Calculated properties

- GdI6K3 (space group C2): r2SCAN+rVV10 (remark: the magnetic order is undecided) largest atomic moment 7.00 μB, magnetisation 0.18 T, lead of parallel spins over the best other order 0.0 meV per magnetic atom
- TiV3O4 (space group P-4m2): r²SCAN (remark: the magnetic order is undecided) largest atomic moment 1.94 μB, magnetisation 0.00 T, size of the spin polarisation at Fermi level 0.00 %
- B2NiTa (space group Cmcm): r²SCAN (remark: the magnetic order is undecided) largest atomic moment 0.44 μB, magnetisation 0.00 T, size of the spin polarisation at Fermi level 0.00 %, lead of parallel spins over the best other order -2 meV per magnetic atom
- Al3Li3Mn2O8 (space group R-3m): r2SCAN+U largest atomic moment 4.12 μB, magnetisation 0.00 T, lead of parallel spins over the best other order -86 meV per magnetic atom
- C5Cr2Ta5 (space group I4/mmm): r²SCAN largest atomic moment 1.81 μB, magnetisation 0.00 T, size of the spin polarisation at Fermi level 0.00 %, lead of parallel spins over the best other order -124 meV per magnetic atom
- Ru5Sc3Si (space group R-3m): r²SCAN (remark: the magnetic order is undecided) largest atomic moment 0.71 μB, magnetisation 0.14 T, size of the spin polarisation at Fermi level 2 %, lead of parallel spins over the best other order -1 meV per magnetic atom
- BaSrYCu4O8 (space group Amm2): r²SCAN largest atomic moment 0.47 μB, magnetisation 0.00 T, size of the spin polarisation at Fermi level 0.00 %, lead of parallel spins over the best other order -37 meV per magnetic atom
- SSeV (space group F-43m): r²SCAN largest atomic moment 1.23 μB, magnetisation 0.00 T, size of the spin polarisation at Fermi level 0.00 %, lead of parallel spins over the best other order -7.7 meV per magnetic atom
- Ni2PbV (space group Pmmn): r²SCAN largest atomic moment 1.28 μB, magnetisation 0.00 T, size of the spin polarisation at Fermi level 0.00 %, lead of parallel spins over the best other order -41.3 meV per magnetic atom
- MnB2 (manganese diboride) (space group P6/mmm): GGA-PBEsol largest atomic moment 2.06 μB, magnetisation 0.00 T, size of the spin polarisation at Fermi level 0.00 %, lead of parallel spins over the best other order -50 meV per magnetic atom; vs observed: ordered moment = 2.6 μB (for Mn, 77 K), saturation moment per atom = 0.19 μB (per Mn atom, corrected for Mn3B4 impurity)
- Co5Ni2Pt5 (space group P4/mmm): r²SCAN largest atomic moment 2.19 μB, magnetisation 1.02 T, size of the spin polarisation at Fermi level 65 %, lead of parallel spins over the best other order 18 meV per magnetic atom
- Hg3Pt5 (space group P4/mmm): r²SCAN (remark: the magnetic order is undecided) largest atomic moment 0.08 μB, magnetisation 0.02 T, size of the spin polarisation at Fermi level 12 %, lead of parallel spins over the best other order 1 meV per magnetic atom
- K4Ti9Sb6Te6 (space group R-3m): r2SCAN+rVV10 (remark: the magnetic order is undecided) largest atomic moment 0.65 μB, magnetisation 0.02 T, size of the spin polarisation at Fermi level 16 %, lead of parallel spins over the best other order 0.0 meV per magnetic atom
- BaN2 (barium diazenide) (space group I4/mmm): r2SCAN+rVV10 largest atomic moment 0.23 μB, magnetisation 0.00 T, size of the spin polarisation at Fermi level 0.00 %, lead of parallel spins over the best other order -52.7 meV per magnetic atom
- CuO5Ti2 (space group Cmcm): r2SCAN+U (remark: the magnetic order is undecided) largest atomic moment 0.69 μB, magnetisation 0.13 T, lead of parallel spins over the best other order 0.0 meV per magnetic atom
- Fe3MoPt4 (space group P4/mmm): r²SCAN largest atomic moment 3.26 μB, magnetisation 0.85 T, size of the spin polarisation at Fermi level 30 %
- CuEuGe24P5Si32Sn (space group P1): r²SCAN (remark: the magnetic order is undecided) largest atomic moment 6.64 μB, magnetisation 0.06 T, lead of parallel spins over the best other order -1 meV per magnetic atom
- AgCo3GeO8 (space group R-3m): r²SCAN (remark: the magnetic order is undecided) largest atomic moment 0.45 μB, magnetisation 0.15 T, size of the spin polarisation at Fermi level 75 %, lead of parallel spins over the best other order 2 meV per magnetic atom
- Al3Gd4O16Ta2Tl (space group C2/c): r2SCAN+rVV10 (remark: the magnetic order is undecided) largest atomic moment 6.86 μB, magnetisation 0.00 T, lead of parallel spins over the best other order -2 meV per magnetic atom
- MnO6Si2 (space group C2/c): r²SCAN largest atomic moment 2.38 μB, magnetisation 0.00 T, lead of parallel spins over the best other order -5 meV per magnetic atom
- F7HfNi (space group P21): r2SCAN+rVV10 (remark: the magnetic order is undecided) largest atomic moment 2.18 μB, magnetisation 0.33 T, lead of parallel spins over the best other order 0.0 meV per magnetic atom
- CoGeO6Te (space group Cmm2): r2SCAN+U largest atomic moment 2.59 μB, magnetisation 0.00 T, lead of parallel spins over the best other order -5.1 meV per magnetic atom
- FeGe3Mn2 (space group Cmmm): r²SCAN largest atomic moment 2.44 μB, magnetisation 0.81 T, size of the spin polarisation at Fermi level 6 %, lead of parallel spins over the best other order 8 meV per magnetic atom
- CoMnO10Si2Sr2 (space group P-1): r²SCAN largest atomic moment 2.38 μB, magnetisation 0.00 T, lead of parallel spins over the best other order -62 meV per magnetic atom